First-principles data

We ran HSE12s on a neutral In antisite on the Y site in monoclinic YScInN$_3$ in P2/m (calculated in a cell of 24 atoms) and found that its computed widest gap near the Fermi level is 2.627 eV and its computed gap between filled and empty levels is 2.627 eV.
When Pb substituting for Al (site 2 of 2) in SrAl2Te4 in P4/nbm (1 in 8) is calculated with HSE06, the computed widest gap near the Fermi level is 1.570 eV and the computed gap between filled and empty levels is 0.000 eV.